Calculated properties

Task: estimate the DFT (r2SCAN) result for a dilute Zr solute in L12 ScAl3 (space group Pm-3m) (remark: it replaces Sc).
Answer: heat of solution at saturation -0.01 eV and change of volume -0.3 Å³ per solute atom

Task: estimate the DFT (r2SCAN) result for an isolated Co solute atom in FeB-type zirconium monosilicide (remark: it replaces Si).
Answer: heat of solution at saturation 0.75 eV, change of volume 0.3 Å³ per solute atom and solute moment 1.3 μB

Q: What does DFT (r2SCAN) give for a dilute Mn solute in TaAs (space group I41md) (remark: it replaces Ta)?
A: The heat of solution at saturation is 1.23 eV, the change of volume is 0.2 Å³ per solute atom and the solute moment is 3.6 μB.

Task: estimate the DFT (r2SCAN) result for an isolated P solute atom in Mn5Si3-type Si3Zr5 (remark: it replaces Si).
Answer: heat of solution at saturation 0.08 eV and change of volume -3.1 Å³ per solute atom

Task: estimate the DFT (r2SCAN) result for dilute oxygen at the boron position in AlB2-type manganese diboride.
Answer: heat of solution at saturation 5.86 eV and change of volume 4.7 Å³ per solute atom

Task: estimate the DFT (r2SCAN) result for an isolated Cu solute atom in hexagonal RhSnZr (space group #190) (remark: it replaces Rh).
Answer: heat of solution at saturation 0.16 eV and change of volume -0.8 Å³ per solute atom

Q: What does DFT (r2SCAN) give for an isolated Ga solute atom in monoclinic NiPd3Si4 (space group #11) (remark: it replaces Si)?
A: The heat of solution at saturation is -0.15 eV and the change of volume is 1.1 Å³ per solute atom.

Q: What does DFT (r2SCAN) give for a dilute O solute on C's site in rock-salt ZrC (space group Fm-3m)?
A: The heat of solution at saturation is -0.25 eV and the change of volume is -1.5 Å³ per solute atom.

Q: What does DFT (r2SCAN) give for an isolated Sn solute atom in cubic Ag2AlSc (space group #225) (remark: it replaces Al)?
A: The heat of solution at saturation is 0.16 eV, the change of volume is 6.7 Å³ per solute atom and the strongest binding with a neighbouring vacancy is 0.22 eV.

Task: estimate the DFT (r2SCAN) result for a dilute Sn solute in Pt2Si (space group I4/mmm) (remark: it replaces Si).
Answer: heat of solution at saturation 0.74 eV and change of volume 11.3 Å³ per solute atom

Task: estimate the DFT (r2SCAN) result for a dilute F solute on P's site in MgPd5P (space group P4/mmm).
Answer: heat of solution at saturation 4.53 eV and change of volume 0.2 Å³ per solute atom

Q: What does DFT (r2SCAN) give for a dilute Sc solute in SrRuO3 (space group I4/mcm) (remark: it replaces Ru)?
A: The heat of solution at saturation is 0.02 eV and the change of volume is 4.5 Å³ per solute atom.

Q: What does DFT (r2SCAN) give for an isolated P solute atom in TiNiSi-type CoMnSi (remark: it replaces Si)?
A: The heat of solution at saturation is 0.15 eV and the change of volume is -1.5 Å³ per solute atom.

Q: What does DFT (r2SCAN) give for an isolated Zr solute atom in trigonal Al4C4Hf (space group #164) (remark: it replaces Hf)?
A: The heat of solution at saturation is 0.06 eV and the change of volume is 1.2 Å³ per solute atom.

Task: estimate the DFT (r2SCAN) result for a dilute Pt solute in fluorite-type CoSi2 (space group Fm-3m) (remark: it replaces Co).
Answer: heat of solution at saturation -0.02 eV and change of volume 9.1 Å³ per solute atom

Task: estimate the DFT (r2SCAN) result for an isolated P solute atom in cubic Co7NiSi16 (space group #225) (remark: it replaces Si).
Answer: heat of solution at saturation 0.23 eV and change of volume -1.1 Å³ per solute atom

Task: estimate the DFT (r2SCAN) result for an isolated In solute atom in B2 rhodium aluminide (remark: it replaces Al).
Answer: heat of solution at saturation 0.62 eV and change of volume 7.3 Å³ per solute atom

Q: What does DFT (r2SCAN) give for an isolated Ti solute atom in B2 nickel monoaluminide (remark: it replaces Al)?
A: The heat of solution at saturation is 0.19 eV and the change of volume is 3.5 Å³ per solute atom.

Q: What does DFT (r2SCAN) give for an isolated Al solute atom in cubic LuNaO8Pd6 (space group #200) (remark: it replaces Pd)?
A: The heat of solution at saturation is 2.29 eV and the change of volume is -4.0 Å³ per solute atom.

Task: estimate the DFT (r2SCAN) result for a dilute W solute in NbN (space group Fm-3m) (remark: it replaces Nb).
Answer: heat of solution at saturation 2.05 eV and change of volume -1.3 Å³ per solute atom

Task: estimate the DFT (r2SCAN) result for an isolated Al solute atom in rock-salt niobium(IV) carbide (remark: it replaces Nb).
Answer: heat of solution at saturation 0.84 eV and change of volume -3.0 Å³ per solute atom

Task: estimate the DFT (r2SCAN) result for an isolated S solute atom in orthorhombic BFeW (space group #62) (remark: it replaces B).
Answer: heat of solution at saturation 2.37 eV and change of volume 5.2 Å³ per solute atom

Q: What does DFT (r2SCAN) give for an isolated Co solute atom in tetragonal distrontium rhodate (space group #142) (remark: it replaces Rh)?
A: The heat of solution at saturation is 0.48 eV, the change of volume is -7.7 Å³ per solute atom and the solute moment is 0.3 μB.

Q: What does DFT (r2SCAN) give for an isolated Sc solute atom in half-Heusler NiSbZn (remark: it replaces Zn)?
A: The heat of solution at saturation is 0.56 eV and the change of volume is 7.1 Å³ per solute atom.

Task: estimate the DFT (r2SCAN) result for an isolated Zr solute atom in monoclinic Al8Mo3 (space group #12) (remark: it replaces Mo).
Answer: heat of solution at saturation 1.12 eV and change of volume 8.4 Å³ per solute atom

Task: estimate the DFT (r2SCAN) result for an isolated V solute atom in orthorhombic Ag3Sn (remark: it replaces Ag).
Answer: heat of solution at saturation 0.85 eV, change of volume -1.4 Å³ per solute atom and solute moment 2.7 μB

Task: estimate the DFT (r2SCAN) result for an isolated Cu solute atom in hexagonal CGa2Mo2 (space group #194) (remark: it replaces Ga).
Answer: heat of solution at saturation 1.44 eV and change of volume -4.2 Å³ per solute atom

Q: What does DFT (r2SCAN) give for a dilute Y solute in Fe6Ge5 (space group C2/m) (remark: it replaces Ge)?
A: The heat of solution at saturation is 2.15 eV, the change of volume is 17.3 Å³ per solute atom and the solute moment is -0.2 μB.

Task: estimate the DFT (r2SCAN) result for an isolated Mn solute atom in hexagonal Sn3Y5 (space group #193) (remark: it replaces Sn).
Answer: heat of solution at saturation 0.54 eV, change of volume -1.5 Å³ per solute atom and solute moment 4.0 μB

Q: What does DFT (r2SCAN) give for an isolated Te solute atom in cubic N7OTi8 (space group #225) (remark: it replaces O)?
A: The heat of solution at saturation is 7.80 eV and the change of volume is 21.4 Å³ per solute atom.

Q: What does DFT (r2SCAN) give for an isolated Fe solute atom in AlB2-type hafnium diboride (space group #191) (remark: it replaces Hf)?
A: The heat of solution at saturation is 1.14 eV, the change of volume is -3.4 Å³ per solute atom and the solute moment is 3.3 μB.

Q: What does DFT (r2SCAN) give for a dilute Al solute in WCo7 (space group P-6m2) (remark: it replaces W)?
A: The heat of solution at saturation is -0.38 eV, the change of volume is -0.5 Å³ per solute atom and the solute moment is -0.1 μB.